First-principles data

otherwise clean Si(001)-2×1, band of the bend of SiH bonded to three Si (2 modes per cell) at the reacting site before the step H* + Cl* → HCl(g) (at neighbouring atoms of two dimers in one row (Si-H and Ge-Cl)), 2.4 nm² cell by r²SCAN+rVV10 => intensity-weighted ⟨ν̃_harm⟩ 599 cm-1, ω_harm (D in place of H) 444 cm-1
Pd/Si-terminated Fe2P-type Pd2Si(0001) with one adsorbed H atom per cell, cut with its top layer 1.75 Å above the next (Pd/Si) layer, termination variant 1, 145 Å² surface cell by DFT (r2SCAN) (remark: not checked against measurements) => fraction of reflected electrons with conserved in-plane wavevector 0.86, fraction of electrons reflected into a different band 0.20